DFT results

optB86b-vdW on r2SCAN geometries run on hexagonal tantalum(III) nitride [P6̄2m], Re dissolved, rich limits from the elemental reference phases or the onset of spontaneous vacancy formation, neglecting secondary compound phases (remark: not checked against measurements; may not be converged with the cell's size; this route is in doubt) finished: Q_int (equilibrium, Ta-rich, from the most stable site) = 8.24 eV, Q_int (equilibrium, N-rich, from the most stable site) = 10.92 eV
DD-PBE0 on HSE06 geometries run on monoclinic zirconium(IV) oxide, selenium-for-oxygen substitution, charge -1, spin 1/2, on the O site with 3 Zr at a mean 2.09 Å, about C1 symmetry, nucleus: Zr with 7 O at 2.04 to 2.34 Å and 1 Se at 3.42 Å, 4.03 Å from the atom with the most spin finished: net unpaired spin inside the atomic Voronoi polyhedron = 0.027 electrons
r2SCAN + one-dimensional multiphonon theory with HSE06 coupling run on tetragonal SrTiO3 [I4/mcm], Os on Ti's site, net spin 2 μB at charge +2 and 3 μB at charge +1 (remark: the carrier changes its orbital on the way; depends on the cell's size; may include a distortion of the host itself; from an extrapolated curve; such values missed their lab check badly, and real capture can be far faster) finished: direct MPE hole capture cross section at 300 K (initial charge +1) = 2.1e-16 cm²
r2SCAN+rVV10 run on Rh_2/SiO₂(101) (α-cristobalite, 4.9 NH₂ nm⁻²), without surface reaction (remark: this method missed its lab check; may include a change of the surface itself; an atom lies within the surface; the surface is metastable, as it has a lower form) finished: relative energy of the upright or heaped isomer with respect to the flat-lying isomer = 0.86 eV